Computed values

Compound  System  Method  Remark  Calculated band gap (counting any defect levels) [eV]
polar orthorhombic (Pca21) ZrO2 with Eu on 6.25% of the cation sites and compensating vacancies on 1.56% of the O sites  zero pressure, one Zr30Eu2O63 SQS  HSE06  not checked against measurements; 4f levels left out  5.15